With DFT (PBEsol), we obtain for tetragonal La₂MnZnAs₂O₂ in #115 a calculated E_gap of 0.7 eV. With DFT (PBEsol), we obtain for rhombohedral Mn₂Fe₃Pt₃ in #160 (under 9 GPa pressure) (remark: doubtful: the cells may be in different spin or electronic states, so their differences needn't come from the stated change) a ΔV/V of -9.156 %. Calculations on CaLaGaGe in Amm2 with r²SCAN+SOC (remark: doubtful: it includes the strain energy of another functional's geometry) yield a formation energy from the elements of -0.8 eV per atom. With PET-OMat-S (machine-learned potential), we obtain for tetragonal ScNbMn₄ in #123 a bulk modulus K of 155 GPa.